Computed values

wurtzite ZnO, clean (10-10) surface, ordered monolayer of the thiol C12H23F3S (R-SH → RS* + H*, R = 12,12,12-trifluorododecyl, H* on a surface anion), 2.39 molecules per nm², 2 per cell by optB88-vdW on rev-vdW-DF2 geometries (remark: this kind of calculation missed its lab check; such changes were mostly too negative) => change in work function on coating (the step in the vacuum level, with no band bending) -0.74 eV
bare AlN(10-10), ordered monolayer of the alcohol C12H26O (R-OH → RO* + H*, R = dodecyl, H* on a surface anion), 3.24 molecules per nm², 1 per cell by rev-vdW-DF2 (remark: this kind of calculation missed its lab check; such changes were mostly too negative) => change in work function on coating (the step in the vacuum level, with no band bending) -0.02 eV
unmodified aluminum (111), ordered monolayer of the phosphonic acid C12H24F3O3P (R-PO(OH)2 → RPO3H* + ½ H2, R = 12,12,12-trifluorododecyl), 3.63 molecules per nm², 1 per cell by BEEF-vdW on rev-vdW-DF2 geometries (remark: this kind of calculation missed its lab check; such changes were mostly too negative; a thicker slab binds a little more weakly) => change in work function on coating -0.79 eV
clean RuAl(110) surface, ordered monolayer of the carboxylic acid C12H24O2 (R-COOH → RCOO* + ½ H2, R = undecyl), 3.19 molecules per nm², 2 per cell by BEEF-vdW on rev-vdW-DF2 geometries (remark: this kind of calculation missed its lab check; r2SCAN+rVV10's magnetism here may be an artefact; such changes were mostly too negative) => change in work function on coating -1.06 eV
clean α-Al2O3(0001) surface, ordered monolayer of the phosphonic acid C11H26NO3P (R-PO(OH)2 → RPO3H* + H*, R = 11-aminoundecyl, H* on a surface anion), 2.56 molecules per nm², 1 per cell by r²SCAN+rVV10 on rev-vdW-DF2 geometries (remark: this kind of calculation missed its lab check; such changes were mostly too negative; protons moved, so the layer isn't quite the equation's product; includes a rearrangement of the surface) => change in work function on coating (the step in the vacuum level, with no band bending) -0.05 eV
bare monoclinic ZrO2(001), ordered monolayer of the phosphonic acid C4H11O3P (R-PO(OH)2 → RPO3H* + H*, R = butyl, H* on a surface anion), 3.73 molecules per nm², 1 per cell by r²SCAN+rVV10 on rev-vdW-DF2 geometries (remark: this kind of calculation missed its lab check; such changes were mostly too negative; the surface may rebuild to a lower form) => change in work function on coating (the step in the vacuum level, with no band bending) -1.27 eV
unmodified molybdenum (110), ordered monolayer of the alcohol C10H5F17O (R-OH → RO* + ½ H2, R = 1H,1H,2H,2H-perfluorodecyl), 2.86 molecules per nm², 1 per cell by r²SCAN+rVV10 on rev-vdW-DF2 geometries (remark: this kind of calculation missed its lab check; such changes were mostly too negative) => change in work function on coating -0.74 eV
bare tetragonal SrTiO3(001), TiO2-ended, ordered monolayer of the carboxylic acid C9H18O2 (R-COOH → RCOO* + H*, R = octyl, H* on a surface anion), 4.95 molecules per nm², 3 per cell by BEEF-vdW on rev-vdW-DF2 geometries (remark: this kind of calculation missed its lab check; such changes were mostly too negative) => change in work function on coating (the step in the vacuum level, with no band bending) -0.66 eV
unmodified nickel (111), ordered monolayer of the carboxylic acid C11H5F17O2 (R-COOH → RCOO* + ½ H2, R = 1H,1H,2H,2H-perfluorodecyl), 2.75 molecules per nm², 1 per cell by optB88-vdW on rev-vdW-DF2 geometries (remark: this kind of calculation missed its lab check; such changes were mostly too negative; noisy by about 0.05 eV) => change in work function on coating 0.40 eV
bare RuO2(110), ordered monolayer of the amine C6H7N (R-NH2 → RNH2*, R = phenyl), 2.55 molecules per nm², 1 per cell by BEEF-vdW on rev-vdW-DF2 geometries (remark: this kind of calculation missed its lab check; r2SCAN+rVV10's magnetism here may be an artefact; such changes were mostly too negative; without spin, though the layer may be magnetic) => change in work function on coating -1.41 eV
bare Co(0001), ordered monolayer of the thiol C11H22S (R-SH → RS* + ½ H2, R = undec-10-enyl), 3.81 molecules per nm², 1 per cell by r²SCAN+rVV10 on rev-vdW-DF2 geometries (remark: this kind of calculation missed its lab check; such changes were mostly too negative) => change in work function on coating -1.74 eV
bare rutile SnO2(110), ordered monolayer of the sulfonic acid C18H38O3S (R-SO3H → RSO3* + H*, R = octadecyl, H* on a surface anion), 2.33 molecules per nm², 1 per cell by optB88-vdW on rev-vdW-DF2 geometries (remark: this kind of calculation missed its lab check; sensitive to the slab's thickness; such changes were mostly too negative) => change in work function on coating (the step in the vacuum level, with no band bending) -1.19 eV
rutile TiO2, clean (110) surface, ordered monolayer of the carboxylic acid C12H24O3 (R-COOH → RCOO* + H*, R = 11-hydroxyundecyl, H* on a surface anion), 2.61 molecules per nm², 1 per cell by rev-vdW-DF2 (remark: this kind of calculation missed its lab check; sensitive to the slab's thickness; such changes were mostly too negative) => change in work function on coating (the step in the vacuum level, with no band bending) -1.22 eV
clean GaN(10-10) surface, ordered monolayer of the carboxylic acid C13H10O2 (R-COOH → RCOO* + H*, R = biphenyl-4-yl, H* on a surface anion), 2.43 molecules per nm², 2 per cell by r²SCAN+rVV10 on rev-vdW-DF2 geometries (remark: this kind of calculation missed its lab check; such changes were mostly too negative) => change in work function on coating (the step in the vacuum level, with no band bending) -1.20 eV
unmodified tantalum (110), ordered monolayer of the thiol C11H24S (R-SH → RS* + ½ H2, R = undecyl), 3.72 molecules per nm², 2 per cell by BEEF-vdW on rev-vdW-DF2 geometries (remark: this kind of calculation missed its lab check; such changes were mostly too negative) => change in work function on coating -2.00 eV
clean NiAl(110) surface, ordered monolayer of the alkyne C14H26 (R-C≡CH → RCC* + ½ H2, R = dodecyl), 4.33 molecules per nm², 1 per cell by BEEF-vdW on rev-vdW-DF2 geometries (remark: this kind of calculation missed its lab check; such changes were mostly too negative) => change in work function on coating -1.31 eV
clean β-Ga2O3(010), ordered monolayer of the alcohol C4H10O (R-OH → RO* + H*, R = butyl, H* on a surface anion), 2.91 molecules per nm², 2 per cell by BEEF-vdW on rev-vdW-DF2 geometries (remark: this kind of calculation missed its lab check; such changes were mostly too negative) => change in work function on coating (the step in the vacuum level, with no band bending) -1.38 eV
unmodified rhodium (111), ordered monolayer of the alcohol C4H10O (R-OH → RO* + ½ H2, R = butyl), 4.6 molecules per nm², 2 per cell by r²SCAN+rVV10 on rev-vdW-DF2 geometries (remark: this kind of calculation missed its lab check; such changes were mostly too negative) => change in work function on coating -1.74 eV